Calculated properties

A vacancy of O in rutile TiO2 (P42/mnm) (charge +1, spin 1/2, about Cs symmetry, nucleus: Ti with 6 O at 1.87 to 2.02 Å, 2.82 Å from the atom with the most spin) was studied in PBEsol on HSE06 geometries (remark: the defect's images may have set the spin's place; its structure isn't quite that of the measured centre), where its spin density integrated over the atom's Voronoi cell equals 0.146 electrons.
An O atom (bonded to 4 In; 2.84 Å from the defect) at interstitial H (charge +1; as a hydroxyl; nearest metals In at 2.6 Å, In at 2.6 Å, In at 2.8 Å, In at 2.9 Å and In at 3.1 Å) in amorphous 3:1:1 indium-gallium-zinc oxide was studied in DFT (r2SCAN) (remark: not checked against measurements; a learned potential made the glass; without the cell's charged background, about 0.2 eV higher per unit of positive charge; with the core hole its sign may differ), where its O 1s binding energy shift in the initial-state approximation, relative to the O mean in the pristine film equals 0.30 eV and its O 1s BE shift (initial state only, same atom, defective minus pristine) equals 0.07 eV.
Within DD-PBE0 on r2SCAN geometries, Cd interstitial in a-Al2O3 (cell average, taking the minimum-energy configuration from each cell) (remark: not checked against measurements; a learned potential made the glass) is found to have a trap level Et − Ev (2+/0) of 4.68 eV.
Within rev-vdW-DF2, the W(110) surface reaction step WOCl4(s) + AlH3(s) → AlH3Cl(s) + WOCl3(s), with (s) denoting an adsorbed surface species (remark: this method puts whole depositions too far uphill) is found to have an energy change of the surface reaction, each species adsorbed on its own of -1.19 eV.
Within HSE06 on r2SCAN+rVV10 geometries, monoclinic ZrO2, space group P21/c, doped with aluminum (6.25% of cation sites) and containing 1.56% compensating oxygen vacancies (+2% biaxial strain relative to the polar phase's (001) plane, lowest-energy orientation for this phase, one Zr30Al2O63 SQS cell) (remark: not checked against measurements) is found to have a theoretical band gap (counting any defect levels) of 5.28 eV.
Within r2SCAN+rVV10, one Ne atom in a-C:H with a hydrogen content of 36 at.% (simulation cell C96H54) (most stable site in a single supercell, center 2.42 Å from the nearest unperturbed host atom, shortest guest–host distance d(Ne–H) = 2.48 Å, static) (remark: the glass is a bond-switching model) is found to have a highest harmonic vibrational wavenumber of the guest in the rigid glass of 110 cm-1, a harmonic vibrational frequency of the guest's 2nd highest mode with the glass atoms frozen of 80 cm-1 and a 3rd highest harmonic frequency from the guest-only partial Hessian of 30 cm-1.
Within DFT-PBEsol, Zn-substituted polar orthorhombic ZrO2 with Zn on 6.25% of cation sites and 3.12% of the O sites vacant to compensate it (zero stress, single Zr30Zn2O62 SQS, single domain, axis 1 ∥ long axis, axis 3 ∥ P (fluorite reference)) (remark: not checked against measurements) is found to have a piezoelectric strain coefficient d33 of -1.5 pm/V, a piezoelectric strain coefficient d31 of -0.8 pm/V, a piezoelectric strain coefficient d32 of -3.1 pm/V, a piezoelectric strain coefficient d15 of -0.3 pm/V, a piezoelectric strain coefficient d24 of 13.7 pm/V and a substrate-clamped piezoelectric response d33,f along c of -2.80 pm/V.
A P substitutional on O in Ga1 In1 O4 Zn1 (#10) (ordered-cation cell, O site, neighbours 3 In + 1 Zn, d_avg = 2.12 Å, M = 0 μB (q = +7), M = 1 μB (q = +6), metastable at q = +6) was studied in hybrid DFT (HSE06) (remark: it has rearranged away from the named sites; one charge is never the lowest (negative U); an unsure charge correction; such barriers missed their lab check, and real ones can be far lower), where its classical h⁺ capture barrier (CCD curve crossing, q_initial = +6) equals 0.07 eV.